DFT results

[HSE06 hybrid DFT] SnPbSi2O8 (#35): K0 = 226 GPa
[Stillinger-Weber (force field)] Hg3STe2 (Cmc21): K0 = 48 GPa
[DFT (PBEsol)] Zr4MgSiC2 (#187): K0 = 114 GPa
[DFT (PBEsol)] In3PAsSb (#156): K0 = 53 GPa
[r2SCAN+D3(BJ)] TiVTaS6 (P3m1): K0 = 47 GPa
[HSE06+D3(BJ)] HfZr3S3Se5 (#156): K0 = 44 GPa
[PET-OMat-S (machine-learned potential)] Y3ZnAlIn (#139): K0 = 60 GPa
[MACE-MPA-0 (machine-learned potential)] Mg3InGaO6 (#160): K0 = 130 GPa
[PET-OMat-S (machine-learned potential)] Ti2GaSn (#119): K0 = 107 GPa
[DFT (PBEsol)] ordered CdAs1.25P0.75 (#3): K0 = 48 GPa
[DFT (PBEsol)] TaNbAsBi (Pmm2): K0 = 148 GPa
[DFT (PBEsol)] La2SSe2 (#71): K0 = 45 GPa